Calculated properties

Q: What does r2SCAN give for diffusion of the pair of substitutional S and a vacancy on Ni sites along the Σ9 (221)[1-10] symmetric tilt grain boundary in CsCl-type NiAl (remark: not checked against measurements)?
A: The segregation energy from the same defect in bulk NiAl (negative if bound) is -1.46 eV.